fcc Cu Σ11 (332)[1-10] symmetric tilt GB with Ta at the boundary, substitutional at Cu site, 3.34 solute atoms/nm² / DFT (r2SCAN) / shortest Ta-Ta distance: 2.53 Å / shortest Ta-Cu distance: 2.67 Å / Bader charge of the Ta solute: 0.84 e / expansion normal to the boundary, relative to the clean one: 0.12 Å